r²SCAN run on MoCrCo₂ in P4/mmm (remark: metallic, and in good metals electrons carry most of the heat) finished: bulk/shear modulus ratio = 1.69, longitudinal sound velocity = 5.87 km/s, transverse speed of sound = 3.38 km/s, average sound velocity = 3.75 km/s, Debye temperature (ΘD) = 484 K, κ_min = 1.3 W m-1 K-1